Simulation summary

- LiNa<sub>2</sub>AgI<sub>4</sub> (space group I-42m): PBEsol mean electronic dielectric constant ε<sub>∞</sub> 3.321, directionally averaged long-wavelength refractive index 1.823, optical birefringence (extraordinary minus ordinary) -0.037
- CsKNa<sub>2</sub>Se<sub>2</sub> (space group P4mm): PBEsol elastic Debye temperature θ<sub>D</sub> 179.0 K
- Li<sub>3</sub>H<sub>3</sub>I<sub>2</sub>ClBr<sub>3</sub> (space group Cm), under biaxial strain of +1% in the (001) plane: HSE06 computed band-gap energy 5.16 eV
- HfGa2Al3 (space group P-4m2): r2SCAN enthalpy of formation -0.23 eV per atom